orthorhombic VWTa₃C₅ in No. 44, biaxially strained by +1% in the (001) plane
functional: DFT (PBEsol)
DOS within ~0.2 eV of E_F: 0.459 states/eV per atom
elastic strain energy: 4.337 meV atom⁻¹
half-trace of the in-plane stress tensor (compression negative): 6.520 GPa

zinc-blende GaBi in F-43m, -1% biaxial strain in the (110) plane
functional: PBEsol+SOC
DOS within ~0.2 eV of E_F: 0.135 states/eV per atom

rhombohedral GeSi₄C₄Sn in No. 160
functional: LAK
DOS within ~0.2 eV of E_F: 0.126 states/eV per atom

cubic Pb₂RuLi in No. 225
functional: DFT (PBEsol)
DOS within ~0.2 eV of E_F: 0.508 states/eV per atom
average Fermi velocity: 5.059 10⁵ m/s
direction-averaged Drude plasma frequency: 4.714 eV
⟨ρλ⟩ (orientational average): 13.94 10⁻¹⁶ Ω m²
Hill shear modulus: 17.55 GPa
E_VRH: 49.45 GPa

Hg2Cd in I4/mmm
functional: rev-vdW-DF2
DOS within ~0.2 eV of E_F: 0.316 states/eV per atom
average Fermi velocity: 11.24 10⁵ m/s

rhombohedral cobalt aluminide in No. 166
functional: RPBE
DOS within ~0.2 eV of E_F: 0.892 states/eV per atom
average Fermi velocity: 3.287 10⁵ m/s
spin polarisation near the Fermi level: -48.17 %
largest on-site spin moment: 0.808 μB
E − E(CsCl-type): 342.6 meV atom⁻¹

hexagonal Zn₃LaSi₂ in No. 191
functional: DFT (r2SCAN)
DOS within ~0.2 eV of E_F: 0.421 states/eV per atom

WNbS₂Se₂, 2D slab, isotropic in-plane strain of -1.6%
functional: DFT (PBE)
DOS within ~0.2 eV of E_F: 0.567 states/eV per atom
elastic strain energy: 8.069 meV atom⁻¹
avg. in-plane σ_2D (tension > 0): -2.349 N/m

trigonal Si₄C₃Ge in No. 156
functional: rSCAN
DOS within ~0.2 eV of E_F: 0.190 states/eV per atom

Ti2NbN3 in P-3m1, +1.2% biaxial strain in the (0001) plane
functional: DFT-LDA
DOS within ~0.2 eV of E_F: 0.481 states/eV per atom

tetragonal NiCoBi₂O₆ in No. 99, -2% uniaxial strain parallel to [001]
functional: rev-vdW-DF2
DOS within ~0.2 eV of E_F: 0.471 states/eV per atom
spin polarisation near the Fermi level: -39.92 %
largest on-site spin moment: 0.753 μB
elastic strain energy: 1.385 meV atom⁻¹
uniaxial stress (+ tensile, − compressive): -1.726 GPa

monoclinic NiPd₂CoGe₄ in No. 6, under an applied pressure of 9 GPa
functional: DFT-LDA
DOS within ~0.2 eV of E_F: 0.291 states/eV per atom

SnTaS₄, 2D slab, in-plane uniaxial ε = -0.75%, ⊥ shortest lattice translation
functional: DFT-LDA
DOS within ~0.2 eV of E_F: 0.422 states/eV per atom
elastic strain energy: 0.381 meV atom⁻¹
uniaxial stress (tension positive): -0.551 N/m

rhombohedral AlBAsSb in No. 160, +1.5% (0001) biaxial strain, out-of-plane dimension fixed
functional: DFT (r2SCAN)
DOS within ~0.2 eV of E_F: 0.110 states/eV per atom
elastic strain energy: 3.841 meV atom⁻¹
half-trace of the in-plane stress tensor (compression negative): 1.980 GPa

monoclinic Ni₂Pt₂GeSi₃ in No. 6, +2% uniaxial strain parallel to [100]
functional: WC
DOS within ~0.2 eV of E_F: 0.258 states/eV per atom

tetragonal CoRhFe₂ in No. 123, [100], [001] shear strain component = +1.12%
functional: DFT (PBEsol)
DOS within ~0.2 eV of E_F: 0.811 states/eV per atom
average Fermi velocity: 2.931 10⁵ m/s
spin polarisation near the Fermi level: -63.70 %
largest on-site spin moment: 2.904 μB
elastic strain energy: 0.667 meV atom⁻¹
shear stress τ: 1.504 GPa

trigonal NbTaCN in No. 156
functional: rSCAN
DOS within ~0.2 eV of E_F: 0.508 states/eV per atom
average Fermi velocity: 3.774 10⁵ m/s

C16 Zr2Ni in I4/mcm, -1.6% biaxial strain in the (001) plane
functional: TPSS
DOS within ~0.2 eV of E_F: 1.026 states/eV per atom

hexagonal ReWS₄ in No. 187
functional: rVV10
DOS within ~0.2 eV of E_F: 0.612 states/eV per atom

SnReS3Se in P3m1, -1.2% uniaxial strain along [0001]
functional: optB86b-vdW
DOS within ~0.2 eV of E_F: 0.486 states/eV per atom

WMoP2Br2 in P-6m2, at 2 GPa
functional: DFT (PBEsol)
DOS within ~0.2 eV of E_F: 0.912 states/eV per atom

hexagonal In₂Tl in No. 191, in the unit cell of TlBi₂
functional: DFT (r2SCAN)
DOS within ~0.2 eV of E_F: 0.527 states/eV per atom
average Fermi velocity: 9.072 10⁵ m/s

tetragonal Ni₃Pt₃CoMn in No. 115, biaxially strained by -0.75% in the (001) plane
functional: DFT (r2SCAN)
DOS within ~0.2 eV of E_F: 1.175 states/eV per atom
spin polarisation near the Fermi level: 14.91 %
largest on-site spin moment: 3.596 μB

trigonal MoVC in No. 156, biaxially strained by -1% in the (112̄0) plane
functional: optB88-vdW
DOS within ~0.2 eV of E_F: 0.489 states/eV per atom
average Fermi velocity: 4.549 10⁵ m/s

trigonal InCuAgPd in No. 156
functional: LAK
DOS within ~0.2 eV of E_F: 0.332 states/eV per atom

NbWCO in Pmma
functional: DFT (PBEsol)
DOS within ~0.2 eV of E_F: 0.507 states/eV per atom

RuNi3Si4 in R3
functional: DFT (PBEsol)
DOS within ~0.2 eV of E_F: 0.331 states/eV per atom

bcc indium
functional: DFT (r2SCAN)
DOS within ~0.2 eV of E_F: 0.461 states/eV per atom
average Fermi velocity: 15.04 10⁵ m/s

CrFeCoAg in F-43m
functional: DFT (PBEsol)
DOS within ~0.2 eV of E_F: 1.609 states/eV per atom
average Fermi velocity: 1.372 10⁵ m/s
spin polarisation near the Fermi level: 24.81 %
largest on-site spin moment: 2.807 μB

tetragonal Cu₂SrSb₂ in No. 129, biaxially strained by +0.5% in the (001) plane
functional: DFT (r2SCAN)
DOS within ~0.2 eV of E_F: 0.299 states/eV per atom
elastic strain energy: 0.296 meV atom⁻¹
half-trace of the in-plane stress tensor (compression negative): 0.444 GPa

trigonal PbGe₃ in No. 156, in the unit cell of SnGe₃
functional: DFT-LDA
DOS within ~0.2 eV of E_F: 0.118 states/eV per atom

monoclinic CrPAs in No. 12, [010], [001] shear strain component = +1.5%
functional: DFT (r2SCAN)
DOS within ~0.2 eV of E_F: 0.203 states/eV per atom